First-principles data

[PBEsol] ZrNb3N3 [Pm-3m, No. 221]: volume = 12 Å³ per atom
[r2SCAN+U] Zn5Ni2O9 [I4_1/acd, No. 142]: total magnetic moment per atom = 0.0 Bohr magnetons per atom